{"formula": "Lu3Ru2Zn4", "sg": "C2/m", "xc": "r2SCAN", "mean first-shell distance ⟨R⟩ for the Lu site [angstrom]": 3.009}